Computed values

compound; space group; method; theoretical density [g/cm³]; energy relative to competing phases [meV per atom]; cohesive energy (E_coh) [eV atom⁻¹]; DOS(EF) [per eV per atom]; experimental value
low-temperature phase MnBi; -; r²SCAN; 9.01; -45; 2.80; 0.38; density = 9.013 g/cm³ (low-temperature phase (LTP), calculated from unit cell)
Sc3S4; Pm-3m; r²SCAN; 3.18; 115; 5.50; 0.22; -
SrY3Te4; R-3m; r2SCAN+rVV10; 5.85; 35; 4.76; 0.49; -
Ti3Rh3SiP2; P-62m; r2SCAN+rVV10; 7.26; 4; 6.09; 0.60; -